Simulation summary

compound & symmetry & theory & remark & enthalpy of formation [eV per atom] \\
\hline
Bi2Au2KCs3 & Pm & DFT-PBEsol & - & -0.41 \\
SnSiSe3 & P21/c & DFT (LDA) & doubtful: it includes the strain energy of another functional's geometry & -0.39 \\
Mn2Ta3 & R-3m & PET-OMat-S (machine-learned potential) & - & -0.12 \\
Nb5HfC3N3 & P3m1 & DFT-r2SCAN & - & -1.00 \\
Sc4TiNbIn6 & I4/mmm & optB86b-vdW & doubtful: it includes the strain energy of another functional's geometry & -0.32 \\
InIr2Hf & P4/mmm & rMS-RPBEl & - & -0.58 \\
SnRuTaLi & F-43m & PET-MAD-S 1.6+D3(BJ) (machine-learned potential) & - & -0.38 \\
Mg2La2Ag3AuIn2 & C2 & DFT-PBEsol & - & -0.39 \\
Ga4PBiSb2 & Pmm2 & DFT-HSE06 & - & -0.22 \\
Cu4SiP & R-3m & TM & doubtful: the cell isn't fully relaxed & 0.01 \\
CsCl-type MgAu & - & DFT-HSE06 & - & -0.59 \\
Al2CuAg & Cmme & PET-MAD-S 1.6 (machine-learned potential) & - & -0.04 \\
MgCa2Te3 & Cmcm & PET-OMAD-S (machine-learned potential) & - & -1.26 \\
VTiHfN3 & P3m1 & PET-OMat-S (machine-learned potential) & - & -1.52 \\
ZnCd3Te4 & Amm2 & rev-vdW-DF2 & - & -0.38 \\
TlNaS2 & R-3m & BEEF-vdW & - & -0.58 \\